* Si vacancy near the SiO2/4H-SiC(1-100) interface, 3.7 Å into the 4H-SiC from interface 1, at a site bonded to 4 C: HSE (remark: one site in one model; the defect moves or rebonds away from this site) net spin magnetic moment in charge state +1 1 μ_B, minimum carbon–carbon separation across the vacancy in the +1 charge state 1.56 Å, largest Hirshfeld atomic magnetic moment, on C, in charge state +1 0.47 μ_B
* vacant O site near the interface of orthorhombic-phase HfO2(100) on amorphous SiO2, 5.7 Å into the amorphous SiO2 from interface 1, at a site bonded to 2 Si: HSE (remark: one site in one model) net spin magnetic moment in charge state 0 0.00 μ_B, minimum silicon–silicon separation across the vacancy in the 0 charge state 2.38 Å
* Si vacancy with added H near the interface of SiO2 on Si0.75Ge0.25(001) strained to Si, 0.9 Å into the Si0.75Ge0.25 from interface 1: HSE (remark: one site in one model; the passivant doesn't stay bonded at the defect; the defect moves or rebonds away from this site) net spin magnetic moment in charge state -1 0.00 μ_B, H–Si bond length, the shortest bond of the H atom, in charge state -1 1.477 Å, IAO atomic charge of H for the defect in charge state -1 -0.08 e
* Ga replacing Si near the interface of an amorphous SiO2 layer on amorphous InGaZnO4, 1.8 Å into the amorphous SiO2 from interface 2, at a site bonded to 4 O: HSE (remark: one site in one model) net spin magnetic moment in charge state 0 1 μ_B, Ga–O bond length, the shortest bond of the Ga atom, in charge state 0 1.750 Å, IAO atomic charge of Ga for the defect in charge state 0 1.21 e, largest Hirshfeld atomic magnetic moment, on O, in charge state 0 0.69 μ_B